Compound; Space group; Case; Method; Remark; Result
C; Fd3̄m; Ge–Mg defect pair (Ge_C–Mg_C), charge -1, spin 1/2, about Cs symmetry, nucleus: Ge with 4 C at 1.86 to 2.01 Å and 1 Mg at 2.25 Å, part of the defect, 2.01 Å from the atom with the most spin; r2SCAN on HSE06 geometries; -; "⁷³Ge NQCC (eQV_zz/h) -36.5 MHz; Voronoi atomic spin population ρ 0.012 electrons"
interstitial Mo in amorphous Al₃O₃N; -; charge state q = 0, lowest-energy site per supercell, averaged over supercells; PBEsol on r2SCAN geometries; "not checked against measurements; a learned potential made the glass"; "incorporation energy with respect to bulk Mo 4.70 eV; solution energy relative to a free molybdenum atom -2.41 eV"
AlCTi₂; P6₃/mmc; F bound to the Ti vacancy, 3-fold Ti-coordinated F, one Al transferred from the Al to the Ti sublattice, relative to the defect-free host, F supplied by HF with H₂ as by-product, Ti at its elemental chemical potential; PBEsol on rescaled r2SCAN geometries; not checked against measurements; "solution energy without ZPE correction 2.53 eV; dissolution energy with r2SCAN zero-point correction 2.47 eV"
the reaction SiH3CH3* → SiH2CH3* + H* on Co/Si-terminated CoSi(100) precovered with 20.5 Co per nm²; -; 1.17 nm² cell; optB88-vdW//rev-vdW-DF2; "the same calculation in rev-vdW-DF2 missed its lab check on clean surfaces' barriers; only an estimate, as no saddle converged"; "apparent activation barrier, referenced to the gas-phase reactant -1.88 eV; transition-state destabilisation relative to the clean surface, both energies referenced to the gas (positive = less stable) -1.00 eV"
a-InGaZnO₄; -; "Zn atom (bonded to 4 O; 3.46 Å from the defect) at an O vacancy with one H 3.5 Å away (charge -1; as H on metal; the missing O was bonded to 3 In and 1 Ga; the metals nearest to the vacant site are In at 1.6 Å, In at 1.8 Å, In at 2.2 Å, Zn at 3.5 Å and Ga at 3.6 Å)"; r²SCAN; "not checked against measurements; a learned potential made the glass; metals trap two of the electrons, and in HSE06 such forms are almost never as stable as charge +1; without the cell's charged background, about 0.2 eV higher per unit of positive charge; with the core hole its sign may differ"; "Zn 1s BE shift (initial state only) vs. mean Zn BE of the defect-free film 0.09 eV; defect-induced initial-state shift in the Zn 1s binding energy of the same atom 0.08 eV"
rutile TiO2 with 1 Mg for Ti and 1 W for Ti in 16 formula units; -; lowest arrangement found, stress-free, space group Fmm2, the ideal rutile cell's axes a ≤ b; PBEsol; "not checked against measurements; functionals disagree on how polar it is; the cell is polar, so this may be a frozen ferroelectric's response; undoped rutile TiO2 comes out much too soft; includes local shifts around the defects"; ionic polarisation (point-charge model, formal valences) 3.1 μC/cm²
amorphous In-Ga-Zn-O (In:Ga:Zn = 1:4:1); -; "O atom (bonded to 1 In and 2 Ga; 3.84 Å from the defect) at an O vacancy (charge 0; the missing O was bonded to 1 In and 3 Ga; nearest metals Ga at 1.5 Å, Ga at 2.0 Å, Ga at 2.4 Å, In at 2.5 Å and Ga at 3.2 Å)"; r²SCAN; "such values missed their lab check; a learned potential made the glass"; "¹⁷O NMR quadrupolar coupling parameter C_Q 4.10 MHz; η (EFG) 0.84"
aqueous reaction of water with the SnO₂ model cluster SnF₃-OSn(OH)₃ that breaks the Sn–O bond; -; pure-water hydrolysis, 3 explicit water molecules added; PBE0-D3(BJ)/SMD//B3LYP-D4; "this method missed its lab check; the change with temperature is unreliable; the metal has fewer neighbors than in many solids, so may react far more easily than its film; the metal may hold too few waters; ωB97M-V's barriers on metals are below measured ones; forms with a further bridge, which can be much lower, were left out"; "log10 of the reaction rate per bond in 1/s from the Eyring equation for pure water at 80 °C 3.5; log10 of the reaction rate per bond in 1/s from the Eyring equation for pure water at 160 °C 5.2"